Computed values

When Ag$_4$Au$_2$NbSSe$_7$Ta (space group Pm) is calculated with r²SCAN+SOC, the Ag$_4$Au$_2$TaNbS$_8$–Ag$_4$Au$_2$TaNbSe$_8$ mixing energy (P$\bar{4}$m2 endmembers as reference) is -2.247 meV/atom.